Simulation summary

Q: What does HSE06-D3(BJ)//r2SCAN+rVV10 give for the reaction AlMe2* → AlMe* + Me* (further dissociation; following AlMe3 → AlMe2* + Me*; the grafted Al is bonded to two O of the surface) on bare amorphous InGaZnO4 (1.16 nm² cell) (remark: not checked against measurements; one patch of a glass that a learned potential made)?
A: The reaction energy (ΔE_rxn) is -0.52 eV.